DFT results

At the r2SCAN+rVV10 level, Cs₃HoY₂Se₆ (space group C2/m, no. 12) shows a volume of 32 A^3/atom.
According to r²SCAN, Sr₃NiIn₃ (space group C2/m, no. 12) has a Ni 3d PDOS per atom integrated over occupied states of 9.0, an occupied Ni 3d band center relative to the Fermi level of -1.39 eV, an In 5s PDOS per atom integrated over occupied states of 1.5, an occupied In 5s band center relative to the Fermi level of -5.30 eV, an In 5p PDOS per atom integrated over occupied states of 2.7 and an occupied In 5p band center relative to the Fermi level of -1.57 eV.
According to r²SCAN, SrPd6Al12 (space group R-3m) has an imaginary dielectric function ε_2 (interband only) at 3 eV of 17 and an imaginary dielectric function ε_2 (interband only) at 5 eV of 5.9.
According to r2SCAN+rVV10, AuAlAt₄ (space group I4̄, no. 82) has a m_e* (∥ ab) of 0.18 m₀ and an effective electron mass in the c direction of 0.22 m₀.
At the r²SCAN level, Ba₃Cu₂ (space group P4/mbm, no. 127) shows a λ_dip (reflectance) of 420 nm and a reflectance at the dip of 42 %.
At the r²SCAN level, FeGa4Al (space group I4/mcm) shows an imaginary dielectric function ε_2 (interband only) at 0.5 eV of 58, an imaginary dielectric function ε_2 (interband only) at 0.75 eV of 44, an imaginary dielectric function ε_2 (interband only) at 1 eV of 40, an imaginary dielectric function ε_2 (interband only) at 1.25 eV of 30, an imaginary dielectric function ε_2 (interband only) at 1.5 eV of 38 and an imaginary dielectric function ε_2 (interband only) at 2 eV of 34.
At the r2SCAN+rVV10 level, KYI₄ (space group C2/m, no. 12) shows a valence-band density-of-states effective mass of 2.2 m₀, a valence-band effective DOS at 300 K of 8.2e+19 cm^-3 and a valence-band separation E_v1 − E_v2 of 0.05 eV.
According to r²SCAN, LaMgPd2In4 (space group Amm2) has an avg. Bader charge (La) of 1.42 e, an avg. Bader charge (Mg) of 1.48 e, an avg. Bader charge (Pd) of -1.25 e and an avg. Bader charge (In) of -0.10 e.
According to r²SCAN, LaIn3 (space group I4/mmm) has an In 5p PDOS per atom integrated over occupied states of 1.8 and an occupied In 5p band center relative to the Fermi level of -2.35 eV.
At the r2SCAN+U shifted to the HSE06 gap level, Mn₃Ti₅O₁₆ (space group Cm, no. 8) shows a refractive index (589 nm, 6° from c) of 2.37, a refractive index at 589 nm nearly normal to the bc plane of 2.52 and a refractive index for 589 nm light polarised parallel to the b-axis of 2.53.
At the r2SCAN+rVV10 level, C₇H₆ClN₅Zn (space group Cc, no. 9) shows a Cl quadrupolar coupling magnitude of 23.5 MHz and a highest zero-field quadrupole resonance frequency of the Cl nuclei of 11.8 MHz.
At the r2SCAN+U level, RaCr(PO4)2 (space group C2/m) shows an energy above the convex hull of 5 meV atom⁻¹, a ρ_calc of 4.73 g/cm³ and a spin-orbit-corrected formation energy per atom of -2.659 eV atom⁻¹.